Q: What does DFT (r2SCAN) give for gallium monosulfide [Pnnm, orthorhombic]?
A: The net moment is 0.0 μB per atom.

Task: estimate the DFT (r2SCAN) result for strontium lead tin telluride (Sr2PbSnTe4) [R-3m, rhombohedral].
Answer: net moment 0.0 μB per atom

Task: estimate the DFT (r2SCAN) result for barium ruthenium oxide (Ba4Ru3O10) [Cmce, orthorhombic].
Answer: net moment 0.0 μB per atom

Task: estimate the r2SCAN+rVV10 result for indium gallium telluride (InGaTe2) [Pbca, orthorhombic].
Answer: net moment 0.0 μB per atom

Q: What does r2SCAN+rVV10 give for Al3SbTe3 [P-3m1, trigonal]?
A: The net moment is 0.0 μB per atom.

Task: estimate the r2SCAN+rVV10 result for Sr2Ni2ScO4Cl2F [Cmcm, orthorhombic].
Answer: net moment 0.0 μB per atom

Q: What does DFT (r2SCAN) give for Hf2TaC2Te [P63/mmc, hexagonal]?
A: The net moment is 0.0 μB per atom.

Task: estimate the DFT (r2SCAN) result for aluminum tantalum nitride (Al4TaN5) [P3m1, trigonal].
Answer: net moment 0.0 μB per atom

Task: estimate the SCAN result for Ba3Lu2Ag2O5Te2 [I4/mmm, tetragonal].
Answer: net moment 0.0 μB per atom

Task: estimate the DFT (r2SCAN) result for ScTaO4 [I-4m2].
Answer: net moment 0.0 μB per atom

Task: estimate the hybrid DFT (HSE06) result for CdZn2Ga4Ge3N10 [P21].
Answer: net moment 0.0 μB per atom

Task: estimate the DFT (r2SCAN) result for gold gallium aluminum silicide (Au5Ga6Al6Si) [Cm, monoclinic].
Answer: net moment 0.0 μB per atom